First-principles data

Formula, System, Method, Remark, C_Q(⁷¹Ga) [MHz]
"InGaZnO4 (amorphous, quench rate = 3 K/ps)", "Ga atom (bonded to 5 O; 3.64 Å from the defect) at an O vacancy (charge 0; the missing O was bonded to 2 In, 1 Ga and 1 Zn; nearest metals Ga at 1.5 Å, Zn at 1.8 Å, In at 2.0 Å, In at 2.5 Å and Zn at 3.3 Å)", HSE06 on r2SCAN geometries, such values missed their lab check; a learned potential made the glass, 13.7